First-principles data

β-Si₃N₄ (0001) surface without adsorbates, surface N atom (bonded to H and 2 Si; 0.3 Å below the adsorbate-free surface's top heavy atom) beside reacted H2O (split into OH (on Si) and H (on N)), coverage 0.67 per nm²
functional: r²SCAN ΔSCF on r²SCAN+rVV10 geometries
remark: its lab check passed, but had no case like this; the surface is metastable, as it has a lower form; other products may be lower
BE(N 1s) relative to E_vac of the surface prior to adsorption (single-line experimental calibration): 403.42 eV
N 1s relative binding energy (substrate line set to zero): 0.78 eV
initial-state contribution to the substrate-referenced nitrogen 1s binding-energy shift: 0.18 eV
final-state relaxation term in BE(N 1s) − BE(substrate N 1s): 0.60 eV

a-SiO₂ (4.1 OH/nm²), N atom (in C2H8N, which has no bond to the surface; bonded to 2 H and 2 C; donating 2 H bonds to O) of reacted HNMe2 (turned into C2H8N (with H from the slab, with no bond to the surface)), coverage 0.69 per nm²
functional: PBEsol ΔSCF on r²SCAN+rVV10 geometries
remark: its lab check passed, but had no case like this; one small patch, and a learned potential made the glass; the surface is metastable, as it has a lower form; other products may be lower
BE(N 1s) relative to E_vac of the surface prior to adsorption (single-line experimental calibration): 406.95 eV